r²SCAN+SOC predicts that the (100) surface of Ta3Mo5 (space group I4mm) (4.5 Å film) (remark: doubtful: it includes the strain energy of another functional's geometry) has a surface energy of 2.96 J/m².
DFT (PBEsol) predicts that the (110) surface of Ti3MoNi2 (space group P4/mmm) (8.7 Å film) has a surface energy of 2.20 J/m².
r2SCAN meta-GGA gives a rhombohedral CdAlSbS(11$\bar{2}$0) slab (space group R3m) (4.3-Å-thick slab) a surface energy of 0.41 J/m².
r2SCAN meta-GGA gives the (11-20) surface of VMoN2 (space group P-6m2) (8.4 Å film) a surface energy of 2.74 J/m².
HSE06 hybrid DFT gives the (100) surface of Mg2Y2Cu (space group Ibam) (12.7 Å film) (remark: doubtful: it includes the strain energy of another functional's geometry) a surface energy of 1.17 J/m².
EAM (force field) predicts that a tetragonal TaAu$_4$(110) slab (space group I4/mmm) (4.1-Å-thick slab) has a surface energy of 1.20 J/m².
r2SCAN meta-GGA gives an orthorhombic AuAg(001) slab (space group Pmma) (10.0-Å-thick slab) a surface energy of 0.90 J/m².
r2SCAN meta-GGA gives the (001) surface of VP4 (space group C2/c) (10.8 Å film) a surface energy of 0.97 J/m².